At the MACE-MPA-0 (machine-learned potential) level, KRb3SeS4 (space group R3m) shows a cell volume per atom of 35.1 Å3/atom.
According to MACE-MPA-0 (machine-learned potential), TiCeS$_{2}$ (space group R$\bar{3}$m) has a cell volume per atom of 18.7 Å3/atom.